Calculated properties

Calculations on IrPt3Al6 (P3m1) with PBEsol yield a density of 9.893 g/cm3, a ⟨d_NN⟩ of 2.508 Å, an a-axis length of 4.183 Å, a lattice parameter c of 10.40 Å and a mean bond length between the Ir site and its 11 nearest neighbours of 2.670 Å.
With r²SCAN, we obtain for Pb2NbTiO6 (lead niobium titanium oxide) (R3m) a density of 8.407 g/cm3, a ⟨d_NN⟩ of 2.120 Å, an a-axis length of 5.658 Å, a lattice parameter c of 13.92 Å and a mean bond length between the Nb site and its 6 nearest neighbours of 2.013 Å.
With PBE, we obtain for Nb5TiN6 (niobium titanium nitride) (P-3m1) a density of 7.792 g/cm3, a ⟨d_NN⟩ of 2.189 Å, an a-axis length of 3.098 Å, a lattice parameter c of 15.29 Å and a mean bond length between the Nb site and its 6 nearest neighbours of 2.207 Å.
Calculations on ordered Hf0.5Ti0.25Zr0.25O2 (P2/m) with PBE yield a density of 7.033 g/cm3, a ⟨d_NN⟩ of 2.046 Å, an a-axis length of 4.806 Å, a cell length b of 3.185 Å, a lattice parameter c of 9.627 Å and a β (conventional cell) of 90.27 degrees.
With PBE, we obtain for Cu2MgSiO4 (P-3m1) a density of 4.578 g/cm3, a ⟨d_NN⟩ of 1.862 Å, an a-axis length of 2.957 Å, a lattice parameter c of 11.66 Å and a mean bond length between the Mg site and its 6 nearest neighbours of 2.039 Å.
With PBE, we obtain for ordered Al0.25In0.75Bi (P-43m) a density of 6.537 g/cm3, a ⟨d_NN⟩ of 2.869 Å, an a-axis length of 6.744 Å and a mean bond length between the Bi site and its 4 nearest neighbours of 2.921 Å.
Calculations on ordered In0.125Ga0.625Sc0.25N (P-42m) with PBEsol yield a density of 5.512 g/cm3, a ⟨d_NN⟩ of 1.989 Å, an a-axis length of 4.627 Å, a lattice parameter c of 9.364 Å and a mean bond length between the Sc site and its 4 nearest neighbours of 2.065 Å.
Calculations on NbWN2Br2 (Cm) with PBE+D3(BJ) yield a density of 7.873 g/cm3, a ⟨d_NN⟩ of 2.235 Å, an a-axis length of 11.54 Å, a cell length b of 3.148 Å, a lattice parameter c of 5.454 Å and a β (conventional cell) of 98.50 degrees.